Computed values

HISS run on O vacancy with 2 added H atoms near the amorphous HfO₂/amorphous SiO₂ interface, 2.7 Å into the a-HfO₂ from interface 1 (remark: one site in one model; a metastable level in HSE06; the glass itself may hold the carrier; the same calculation in HSE06 missed its lab check) finished: 0/-1 CTL referenced to the VBM of amorphous HfO₂ = 5.79 eV
r2SCAN run on indium gallium oxide (amorphous, 2 In per 1 Ga), In atom (bonded to 6 O; 3.13 Å from the defect) at an O vacancy (charge 0; the missing O was bonded to 2 In and 1 Ga; nearest metals Ga at 1.6 Å, In at 2.0 Å, In at 2.6 Å, In at 3.1 Å and In at 3.4 Å) (remark: such values missed their lab check, which had only other elements; a learned potential made the glass) finished: nuclear quadrupole interaction constant C_Q(¹¹⁵In) = 258 MHz, EFG asymmetry parameter η = 0.52
PBEsol ΔSCF on r²SCAN geometries run on monoclinic HfO2(010) between Mo(110) electrodes with 5.6 more O per nm², O atom (bonded to 2 Hf at 2.10 to 2.11 Å and 2 Mo at 2.12 to 2.18 Å; 2.6 Å from the defect's centre; 1.7 Å into the monoclinic HfO2(010) from the electrode's outer plane) at interstitial O (1.5 Å outside the electrode's outer plane) in a stack (remark: atoms' shifts narrowly missed their lab check; one small model of the interface) finished: ΔBE (O 1s, same atom, with defect minus without) = -0.14 eV, contribution of initial-state effects to the oxygen 1s XPS shift compared with the same atom without the defect = -0.19 eV, final-state (screening) contribution to the O 1s binding energy shift relative to the same atom in the defect-free structure = 0.05 eV
optB88-vdW//rev-vdW-DF2 run on the reaction SiHCl3* → SiCl3* + H* on Si-terminated C54-TiSi2(111) precovered with 5.9 I per nm², 1.36 nm² cell (remark: the same calculation in rev-vdW-DF2 missed its lab check on clean surfaces' barriers; the layer has a lower arrangement that the search missed; the barrier may be too high, as the path starts above the reactants' lowest state; the surface itself rearranges; the layer rearranges into a higher form than its reference, and a lower one may exist) finished: activation energy from the adsorbed reactant = 1.61 eV, transition-state energy referenced to the vapour-phase reactant = 1.09 eV
r²SCAN+rVV10 run on monoclinic (P21/c) HfO2 with Mg on 6.25% of the cation sites and W on 6.25% of the cation sites, stress-free, one quasi-random Hf28Mg2W2O64 cell (remark: not checked against measurements) finished: average ion-clamped dielectric constant ε_∞ = 4.68
r²SCAN-D4/SMD//B3LYP-D4 run on aqueous Si-C bond breaking by two HF etchant molecules in the Si(OSiH₃)(OH)₂-CH₃ cluster model of low-k carbon-doped oxide, explicit solvation by 3 extra waters, 1 molar etchant in preassociated form, associative channel (remark: this method missed its lab check; the change with temperature is unreliable) finished: base-10 logarithm of the per-bond Eyring rate in s⁻¹ at 80 °C and a pre-associated etchant concentration of 1 mol L⁻¹ = -11.3
r²SCAN+rVV10 run on α-quartz SiO2(0001) with 9.7 geminal silanols per nm², loss peak (mostly the O-H stretch of hydrogen-bonded OH bonded to Si) in the infrared difference spectrum (after less before, reacting groups only, field normal to the surface, 20 cm-1 line width) of the step O-H* + SiMe3(NMe2) → O-SiMe3* + HNMe2, 1.4 nm² cell (remark: such values missed their lab check in r2SCAN+rVV10; the product may have lower forms) finished: ν̃_harm = 3420 cm⁻¹
r2SCAN run on a Ga dangling bond (backed by three N) with added NH2 near the interface of Al2SiO5 on GaN(0001), 0.8 Å into the GaN from interface 1, the Ga face, (0001), of GaN against Al2SiO5 (remark: one site in one model; the site was built around H, so may be tight; a lower structure may be missing; the passivant also bonds to other atoms; its depth differs with its charge; not checked against measurements) finished: binding energy of NH₂ at the defect relative to a free NH₂ radical (positive if bound), same charge 0 before and after = 2.81 eV, binding energy of NH₂ relative to the free radical (positive = bound), Fermi energy at the GaN gap centre = 1.75 eV, NH₂ binding energy (positive = bound), free-radical reference, Fermi level at the bottom of the GaN conduction band = 2.81 eV
harmonic transition-state theory on r²SCAN+rVV10//rev-vdW-DF2 run on (CH₃)₂NNH₂(ads) → CH₃N(CH₂)NH₂(ads) + H(ads) on Rh(111) at a F precoverage of 9.9 nm⁻², surface cell area 1.01 nm² (remark: the same calculation in rev-vdW-DF2 missed its lab check on clean surfaces' barriers; any barrier to entering the layer is left out; the slab's lower magnetic state isn't used; may be too fast, as any rise to the separated fragments isn't counted) finished: log10 of the reactive sticking probability at 300 °C, assuming no blocking by the layer = 0.0
PBEsol ΔSCF on r²SCAN+rVV10 geometries run on Mo(110) slab with a p(2×1) array of O adatoms in threefold-coordinated hollows (½ monolayer), Si atom (bonded to 3 H and N) of intact adsorbed SiH3(NMe2), areal coverage of 0.89 per square nanometer (remark: not checked against measurements; at best metastable, as a reacted form is lower) finished: core-level Si 2p3/2 binding-energy shift (relative to Si bonded to 3 H and N in gaseous SiH3(NMe2), after adding the adsorbate-free surface's work function) = -0.86 eV
r2SCAN run on O-site F in amorphous Ga-Zn mixed oxide ([Ga]:[Zn] = 1:1), O site originally coordinated by two Ga (1.85, 1.89 Å) and two Zn (2.12, 2.25 Å), Fermi level at the CBM, relative to ½F₂ and ½O₂ (remark: a learned potential made the glass; not checked against measurements; one site in one model) finished: E^f (q = +1) = -0.37 eV, E^f (q = -1) = 0.56 eV
r²SCAN+rVV10 run on hydroxylated (0001) surface of α-Al₂O₃ with a bridging OH density of 15.3 nm⁻², reaction Ru(chd)(CO)3 → Ru(chd)(CO)2* + CO (neutral ligand's displacement; chd = 1,3-cyclohexadiene), 1.37 nm² surface cell (remark: not checked against measurements; a higher saddle may lie on the way; a lower path may exist; the path ends above the lowest product, and the step's own rise may be far lower; the saddle may be that of another motion) finished: overall activation energy, largest rise from any state to a later one, with desorption included = 2.03 eV
r2SCAN run on C diffusion in bulk W (remark: this method missed its lab check) finished: C interstitial migration energy barrier = 1.61 eV
DD-PBE0 on HSE06 geometries run on monoclinic zirconia, Zr-site Mo (Mo(Zr)), charge -1, spin 3/2, about C1 symmetry, nucleus: Zr with 7 O at 2.06 to 2.27 Å, 3.18 Å from the atom with the most spin (remark: not checked against measurements) finished: ⁹¹Zr quadrupole coupling constant C_Q = -21.9 MHz
r²SCAN on HSE06 geometries run on HfO₂ (hafnium oxide) in Pca2₁, Mg–vacancy defect pair (Mg(Hf)–v(O)), charge -1, spin 1/2, on the O site with 3 Hf at a mean 2.10 Å, about C1 symmetry, nucleus: O with 3 Hf at 2.06 to 2.15 Å and 1 Mg at 2.47 Å, 4.18 Å from the atom with the most spin (remark: the electron may be partly the host's own; in a test radical the isotropic part was over 25% off the all-electron value) finished: isotropic ¹⁷O hyperfine constant A_iso = -16.3 MHz, ¹⁷O anisotropic hfi parameter (A∥ − a)/2 = -2.02 MHz
HSE06 on r²SCAN geometries run on indium zinc oxide (amorphous, 5 In per 1 Zn), In atom (bonded to 6 O; 3.67 Å from the defect) at an O vacancy holding one H (charge +1; as H on metal; the missing O was bonded to 2 In and 1 Zn; nearest metals Zn at 1.9 Å, In at 2.2 Å, In at 2.6 Å, Zn at 2.7 Å and In at 3.3 Å) (remark: such values missed their lab check, which had only other elements; a learned potential made the glass; includes a lasting rearrangement of the glass) finished: nuclear quadrupole interaction constant C_Q(¹¹⁵In) = 113 MHz
ωB97X-D3(BJ) run on product complex of the gas-phase protolysis Sc(Me-amd)3 + HI → Sc(Me-amd)2I + HMe-amd, singlet; HMe-amd: N,N'-dimethylacetamidine, Me-amd: N,N'-dimethylacetamidinate finished: ΔS(298 K, 1 bar) relative to separated reactants = -158.9 J/(mol K), total Hirshfeld charge of the reactant 1 fragment = 0.21 e
r²SCAN+rVV10 run on m-Hf₀.₅Zr₀.₅O₂ (1̄01) slab in vacuum (P21/c, 8 cation layers), hafnium and zirconium occupying alternate planes, 5 H₂O added to each face of the 35 Å² cell (remark: not checked against measurements; some molecules are loosely bound and turn easily; sensitive to the arrangement of H; the k-mesh can miss a band edge) finished: electron affinity (EA) based on the bulk conduction band edge, averaged over the top and bottom surfaces = 1.73 eV
HSE06 ΔSCF on r²SCAN geometries run on amorphous In-Ga oxide (In:Ga = 1:5), Ga atom (neighbours O at 1.88, 1.92, 1.93 and 1.94 Å; H at 1.69 Å; nearest metal Ga at 2.80 Å; 1.69 Å from the defect) at an O vacancy holding one H (charge +1; as H on metal; the missing O was bonded to 4 Ga; nearest metals Ga at 1.9 Å, Ga at 2.1 Å, Ga at 2.5 Å, Ga at 2.7 Å and Ga at 3.0 Å) (remark: not checked against measurements; a learned potential made the glass; the structure isn't a minimum in HSE06; includes a lasting rearrangement of the glass; without the cell's charged background, about 0.2 eV higher per unit of positive charge) finished: Ga 2p core-level binding energy shift relative to the Ga average in the defect-free film = -0.11 eV
PBEsol ΔSCF on HSE06 geometries run on all-amorphous HfO₂-on-In₃GaZn₂O₈ stack, Hf atom (bonded to 5 O at 1.90 to 2.12 Å; 2.2 Å from the defect's centre; 1.6 Å into the amorphous HfO2 from the interface) at an O vacancy (charge +2; 0.5 Å into the amorphous In3GaZn2O8 from the interface) in a stack (remark: atoms' shifts narrowly missed their lab check; one small model of the interface; includes a wider rearrangement of the stack; the frozen core made Hf's shifts 21% too large in test molecules) finished: ΔBE (Hf 4f, same atom, with defect minus without) = 0.52 eV, contribution of initial-state effects to the hafnium 4f XPS shift compared with the same atom without the defect = 0.50 eV, final-state (screening) contribution to the Hf 4f binding energy shift relative to the same atom in the defect-free structure = 0.02 eV
LAK on r²SCAN geometries run on BP (F-43m) with Be on 6.25% of the B sites (2.7×10²¹ cm⁻³), periodic array of neutral dopants, at the undoped r2SCAN lattice, no spin-orbit coupling (remark: the same calculation in HSE06 missed its lab check) finished: theoretical energy gap change of the dopant-free host with an equal number of holes in a homogeneous neutralizing background = 0.041 eV, conductivity effective mass of the undoped host with an equal hole concentration in jellium = 0.450 m0, unscreened plasma energy of the undoped host at the same hole concentration with a jellium background = 2.86 eV
r²SCAN on rescaled PBEsol geometries run on CoAl (cobalt aluminide) in Pm3̄m, freestanding 0.41 nm (111) film, conduction along [12̄1] at 300 K, 5 layers of atoms, each face ending in aluminum (remark: not checked against measurements) finished: conductivity normalised by its bulk value at the same constant τ = 1.24
r²SCAN molecular dynamics run on bare (100) face of Si with tilted dimers in p(2×2) periodicity, one impact of a neutral 25 eV Ar atom, polar angle 75° from the surface normal, flight line 1.56 Å from Si at the top and 1.55 Å from Si 0.7 Å down from the top, slab temperature 0 K, depth = distance below the highest host atom, negative if above (remark: one trajectory, not a mean) finished: increase in potential energy at t = 180.9 fs = 2.89 eV, increase in potential energy at t = 223.4 fs = 2.35 eV
DLPNO-CCSD(T)/CBS//B3LYP-D4 plus ωB97M-V/SMD solvation run on the aqueous oxidation of the Si-H bond of SiH(OH)2-H by H2O2, 3 further explicit waters, etchant at 1 mol/L, one-step oxidation (remark: this method missed its lab check) finished: free energy of the pre-reaction complex with respect to the isolated reactants at 25 °C = 24.8 kJ/mol, Gibbs free energy of the transition state (Si–O and H–O formation, Si–H and O–O cleavage) relative to the separated reactants at 25 °C = 121.0 kJ/mol, product-complex free energy at 25 °C, referenced to the free reactants = -445.5 kJ/mol
harmonic transition-state theory on r²SCAN+rVV10//rev-vdW-DF2 run on elementary step CH₃CHNH* + * → CH₃CNH* + H* on Pt(111) (remark: the same calculation in rev-vdW-DF2 missed its lab check on barriers) finished: log10 k_fwd (s⁻¹) at 200 °C = 7.4, log10 k_fwd (s⁻¹) at 300 °C = 8.6, log10 k_fwd (s⁻¹) at 400 °C = 9.4, log10(k_rev/s⁻¹) at 300 °C, per site at unit coverages = 2.3, log10 of the reactive sticking probability at 300 °C = 0.0
harmonic transition-state theory on r²SCAN+rVV10//rev-vdW-DF2 run on SiH₂Cl₂* → SiH₂Cl* + Cl* on Co/Si-terminated CoSi(100) with 3.4 preadsorbed CO per nm², surface cell area 1.17 nm² (remark: the same calculation in rev-vdW-DF2 missed its lab check on clean surfaces' barriers; the barrier may be too high, as the path starts above the reactants' lowest state; the slab's lower magnetic state isn't used) finished: log10 k_fwd (s⁻¹) at 200 °C = 6.1, log10 k_fwd (s⁻¹) at 300 °C = 7.3, log10 k_fwd (s⁻¹) at 400 °C = 8.1, log10(k_rev/s⁻¹) at 300 °C, per site at unit coverages = 4.1, log10 of the reactive sticking probability at 300 °C, assuming no blocking by the layer = 0.0
B2GP-PLYP-D3(BJ)//ωB97X-D3(BJ) run on gas-phase dissociation As(iPr)3 → As(iPr)2 + iPr (remark: not checked against measurements) finished: BDE at 0 K = 2.40 eV
transition-state theory on rev-vdW-DF2//r²SCAN+rVV10 run on clean w-ZnO(101̄0), reaction Si2Cl6 → SiCl3* + SiCl3* (dissociative adsorption; SiCl3 = trichlorosilyl), 1.34 nm² surface cell (remark: r2SCAN+rVV10 missed its lab check on barriers) finished: log10(k/s⁻¹) from the adsorbed state at 100 °C = 8.5, log10(k/s⁻¹) from the adsorbed state at 200 °C = 9.4, log10(k/s⁻¹) from the adsorbed state at 300 °C = 9.9, log10(k/s⁻¹) from the adsorbed state at 400 °C = 10.3
LAK on r²SCAN geometries run on gallium zinc oxide (amorphous, 2 Ga per 1 Zn), Zn atom (bonded to 4 O; 3.73 Å from the defect) at interstitial H (charge -1; as H on metal; nearest metals Ga at 1.6 Å, Ga at 2.7 Å, Zn at 2.8 Å, Zn at 3.0 Å and Ga at 3.0 Å) (remark: such values missed their lab check; a learned potential made the glass; usually not the lowest form at this charge; includes a lasting rearrangement of the glass) finished: C_Q(⁶⁷Zn) = 23.6 MHz
LAK on r²SCAN geometries run on amorphous In-Zn oxide (In:Zn = 1:2), O atom (bonded to 1 In and 3 Zn; 2.88 Å from the defect) at an O vacancy holding one H (charge -1; as H on metal; the missing O was bonded to 2 In and 2 Zn; nearest metals Zn at 1.9 Å, In at 1.9 Å, Zn at 2.4 Å, In at 2.6 Å and Zn at 3.0 Å) (remark: such values missed their lab check; a learned potential made the glass; it may ionize in a larger cell; metals trap two of the electrons, and in HSE06 such forms are almost never as stable as charge +1; the sign means little, as η is near 1) finished: ¹⁷O quadrupole coupling constant (C_Q) = 3.26 MHz
binary-encounter-Bethe (BEB) theory on Hartree-Fock orbitals with an ωB97M-V threshold run on gaseous As(NEtMe)2(OH), name: bis(ethylmethylamino)(hydroxy)arsine (remark: not checked against measurements) finished: total cross section for ionization by electron impact at 8 eV = 0.00540 Å², total cross section for ionization by electron impact at 10 eV = 0.442 Å², total cross section for ionization by electron impact at 12 eV = 1.13 Å², total cross section for ionization by electron impact at 15 eV = 2.95 Å², total cross section for ionization by electron impact at 20 eV = 8.08 Å², total cross section for ionization by electron impact at 30 eV = 16.2 Å²
HSE06 run on O_i near the SiO₂/4H-SiC interface, polar (0001) and (000-1) faces, interface 1 of SiO₂ on Si-face 4H-SiC (0001), 4.6 Å into the 4H-SiC, coordinated by 1 C and 1 Si in charge state 0 and by 3 Si in charge state -2 (remark: one site in one model; a charge may be bound only by the small cell; this method missed its lab check) finished: disproportionation energy U_eff for 2 D^q → D^(q+1) + D^(q−1), q = -1 = -1.11 eV